rev-vdW-DF2 predicts that the reaction Rh(CH2CHCH2)(CO)2* → Rh(CO)2* + CH2CHCH2* on Si-terminated MnP-type RhSi(011) (axes b < a < c) precovered with 7.6 CH3 per nm² (periodic surface cell of 1.58 square nanometres) (remark: this method missed its lab check on clean surfaces' barriers; the layer rearranges into a higher form than its reference, and a lower one may exist; the saddle has no imaginary mode on a rigid slab; the search may have missed a lower arrangement of the layer) has a barrier height from the adsorbed reactant to the transition state of 0.34 eV.

HSE06 gives the Sc_Hf-Ta_Hf associate in polar orthorhombic hafnium oxide (space group Pca21, No. 29) (charge -1, spin 1/2, about C1 symmetry, nucleus: Sc with 7 O at 2.12 to 2.34 Å, part of the defect, 3.67 Å from the atom with the most spin) (remark: transition-metal guests' couplings missed their lab check; the electron may be partly the host's own) a smallest-magnitude principal value of the ⁴⁵Sc hyperfine tensor of 0.04 MHz, a principal ⁴⁵Sc hyperfine coupling constant (second largest in magnitude) of -0.06 MHz, a largest-magnitude principal value of the ⁴⁵Sc hyperfine tensor of 1.20 MHz and a ⁴⁵Sc hyperfine A_iso (core-polarization term) of -0.22 MHz.

HSE06 predicts that a vacant O site with 2 N occupying 2 adjacent O sites, near the amorphous HfO2/amorphous In2O3 interface (in the amorphous HfO2, 1.0 Å away from interface 1) (remark: one site in one model; one charge is only metastable; the defect moves or rebonds away from this site; includes a wider rearrangement of the stack; this method missed its lab check) has a (+1/0) charge transition level above the VBM of amorphous In2O3 of 2.36 eV.

LAK on r2SCAN geometries predicts that an O atom (bonded to 3 In and 1 Zn at 1.92 to 2.22 Å) in amorphous InZnO_x (In/Zn = 5/1) (pristine, quenched model 4) (remark: such values missed their lab check; a learned potential made the glass) has a ¹⁷O QCC (C_Q) of -1.92 MHz.

binary-encounter-Bethe (BEB) theory on G0W0 levels//ωB97X-D3(BJ) gives gaseous CH3CF2CH3 (name: 2,2-difluoropropane) (remark: not checked against measurements) an electron kinetic energy at the ionisation cross-section peak (E_peak) of 94 eV.

harmonic transition-state theory on optB88-vdW//rev-vdW-DF2 gives the reaction CoCp(CO)2* → CoCp(CO)* + CO* on Si-terminated CoSi2(111) precovered with 8.1 Cl per nm² (periodic surface cell of 1.49 square nanometres) (remark: the same calculation in rev-vdW-DF2 missed its lab check on clean surfaces' barriers; the surface itself rearranges; may be too fast, as any rise to the separated fragments isn't counted) a log10 of the rate constant of the forward reaction in s⁻¹ at 200 °C of -1.9, a log10 of the rate constant of the forward reaction in s⁻¹ at 300 °C of 0.8, a log10 of the rate constant of the forward reaction in s⁻¹ at 400 °C of 2.6 and a log10 of the reactive sticking coefficient at 300 °C, neglecting site blocking by the layer of -10.8.

LAK on r2SCAN geometries predicts that an O atom (bonded to 2 Ga; 3.01 Å from the defect) at interstitial H (charge -1; as H on metal; nearest metals Ga at 1.6 Å, Ga at 2.7 Å, Zn at 3.0 Å, Zn at 3.0 Å and Ga at 3.1 Å) in amorphous GaZnO_x (Ga/Zn = 2/1) (remark: such values missed their lab check; a learned potential made the glass; usually not the lowest form at this charge) has a ¹⁷O QCC (C_Q) of 4.92 MHz.

rev-vdW-DF2 predicts that the band of the torsion of CH3 bonded to N (mixed with the W-N stretch of N bonded to two C and two W; one mode per cell) at the reacting site after the step SiMe3(NMe2) → SiMe3* + NMe2* on W(110) with a (2×1) half-layer of O in threefold hollows (slab model with a cell area of 1.1 nm²) (remark: not checked against measurements; the product may have lower forms; less sure, as it couples to atoms that were held) has a surface-normal component of the infrared intensity per cell of 0.9 km/mol.